Calculations on a Zn atom (bonded to 5 O; 2.62 Å from the defect) at interstitial H (charge +1; as a hydroxyl; nearest metals Ga at 2.3 Å, In at 2.5 Å, Ga at 2.5 Å, Zn at 2.6 Å and Ga at 2.7 Å) in amorphous InGaZnO4 generated with a cooling rate of 270 K/ps with r²SCAN (remark: not checked against measurements; a learned potential made the glass; without the cell's charged background, about 0.2 eV higher per unit of positive charge; with the core hole its sign may differ) yield an initial-state Zn 1s core-level shift (CLS) from the mean Zn binding energy in the defect-free film of 0.22 eV and an initial-state zinc 1s core-electron binding energy minus that of the same atom without the defect of 0.39 eV.